ScBi3S6 (No. 11) by GGA-PBEsol → heat of formation -0.7 eV/atom
TaNbC (No. 156), vanadium substituting for Nb, 25% V substitution by LAK → near-Fermi-level density of states (DOS, window half-width ≈ 0.4 eV) 0.315 states/eV per atom
NaCoF3 (Pnma) by HSEsol (remark: not the ground state) → calculated bandgap energy 4.5 eV
Co2AsTe2, isolated sheet by r2SCAN+SOC (remark: doubtful) → E_vac − E_F 4.7 eV
TaPt2S3Se3 (No. 8) by rVV10 → near-Fermi-level density of states (DOS, window half-width ≈ 0.2 eV) 0.500 states/eV per atom, G_H 22.99 GPa, Hill Young's modulus E_H 58.88 GPa, Voigt-Reuss-Hill Poisson ratio ν_VRH 0.281
Ba2GaSnAs (No. 2), neutral Sn-site vacancy, 30 atoms per supercell, pure elements as reference by r²SCAN → defect formation energy 2.0 eV
In3GaTe4(11-20) slab (No. 166), 10.7 Å thick film by r²SCAN → surface energy σ 0.3 J m⁻²
Co4Ni3Cu3 (No. 156), Al substituting for Co (site 3 of 4), 8.33% Al substitution by r²SCAN → near-Fermi-level density of states (DOS, window half-width ≈ 0.4 eV) 0.844 states/eV per atom, spin polarisation of the electronic states near the Fermi level -63.29 %, total spin magnetic moment of the cell 24.77 μB, maximum local spin moment 1.916 μB
VIr7 (No. 225), neutral Ir-site vacancy (next to 12 Ir), supercell size: 32 atoms by r2SCAN+D3(BJ) → near-Fermi-level density of states (DOS, window half-width ≈ 0.4 eV) 0.759 states/eV per atom
MgAuZn2(100) slab (No. 139), 6.0 Å thick film by GGA-PBEsol → surface energy σ 1.1 J m⁻²
Ga2Al5PAs6 (Cm) by optB86b-vdW → calculated largest gap near E_F 1.389 eV, calculated ε(lowest unoccupied) − ε(highest occupied) 1.389 eV
Sc3Ga (No. 221) by GGA-PBEsol → Voigt-Reuss-Hill Poisson ratio ν_VRH 0.253
TiAgAl2(110) slab (No. 99), 4.2 Å thick film by PET-OMat-S (machine-learned potential) → surface energy σ 1.1 J m⁻²
Y3Sc7 (C2/m), (010) surface, 7.0 Å film by r²SCAN → E_vac − E_F 2.9 eV
Tl2HgSnTe4(100) slab (No. 121), 16.8 Å thick film by HISS+SOC → valence band maximum below the vacuum level 5.7 eV
Hf3ZrN3(11-20) slab (No. 160), 8.0 Å thick film by GGA-PBEsol → near-Fermi-level density of states (DOS, window half-width ≈ 0.2 eV) 0.540 states/eV per atom
MgHgO2 (No. 166) by MACE-MPA-0+D3(BJ) (machine-learned potential) → K_0 96 GPa
Ni2GaSi (P4/mmm), (110) surface, 5.9 Å film by GGA-PBEsol → calculated bandgap energy 0.0 eV
TiMo6Al (No. 12), neutral Mo-site vacancy (next to 3 Al, 10 Mo and 1 Ti), supercell size: 24 atoms by DFT-LDA → near-Fermi-level density of states (DOS, window half-width ≈ 0.4 eV) 0.808 states/eV per atom
Ta6Cr5Mn (Immm), (001) surface, 19.4 Å film by r2SCAN+rVV10 → surface energy σ 3.4 J m⁻²
Pt4CuAg3Bi8 (No. 164) by r²SCAN → volume per atom 24 Å3/atom
ScNi, (110) film, about 9 Å thick by BEEF-vdW → near-Fermi-level density of states (DOS, window half-width ≈ 0.2 eV) 0.669 states/eV per atom
Ag2HgSe2 (No. 12), neutral interstitial F, 35 atoms per supercell, pure elements as reference by r²SCAN → defect formation energy -1.8 eV
TaMo3Se4Te4 (No. 1), neutral Te on the Se site (site 2 of 4), supercell size: 24 atoms by optB88-vdW → near-Fermi-level density of states (DOS, window half-width ≈ 0.4 eV) 0.308 states/eV per atom
V4Al3(100) slab (No. 139), 6.2 Å thick film by r²SCAN → surface energy σ 2.5 J m⁻²
IrNi3Se8 (P-3m1), sheet, 2 layers by vdW-DF-cx → E_vac − E_F 5.3 eV
YNi2SiP(100) slab (No. 107), 5.8 Å thick film by r²SCAN → avg. NN distance r_NN 2.355 Å, extent of the slab's atomic coordinates along the surface normal 4.206 Å, minimum atomic pair distance r_min 2.164 Å
ε-FeSi-type NiSi, Cd substituting for Si, 1 out of 16 by GGA-PBEsol → near-Fermi-level density of states (DOS, window half-width ≈ 0.4 eV) 0.335 states/eV per atom
Sr5Ca2 (C2/m) by r²SCAN → lattice constant a 13.32 Å, b 5.931 Å, lattice parameter c 9.420 Å, calculated density 2.337 g/cc, avg. NN distance r_NN 4.166 Å, angle β between the conventional lattice vectors a and c 98.22 deg
Au3In4Sb2 (P3m1), neutral In interstitial, 36-atom cell by r²SCAN (remark: doubtful: the cell, or its vacuum, may be too small for this result) → largest displacement of a host atom 0.738 Å
wolframite-type MgWO4 (No. 13), Bi substituting for Mg, 1 out of 4 by GGA-PBEsol → substitutional energy 5.4 eV
Ca2PdNi3As4 (No. 115) by r²SCAN → near-Fermi-level density of states (DOS, window half-width ≈ 0.4 eV) 0.534 states/eV per atom